With evGW0@PBEsol, we obtain for silver iodide [#225] a computed band gap of 1.58 eV. Experiment gives AgI (cubic) a band gap of 2.8 eV.
Calculations on barium orthosilicate [#70] (using the Sr2SiO4 cell parameters) with DD-r2SCANH yield a computed band gap of 7.60 eV.